crystal	symmetry	method	ΔH<sub>f</sub> [eV atom⁻¹]
orthorhombic BaLa<sub>3</sub>Ga<sub>4</sub>	Pmmm, orthorhombic	r²SCAN+rVV10	-0.61
orthorhombic CaCuGa	Pnma, orthorhombic	DFT (PBEsol)	-0.37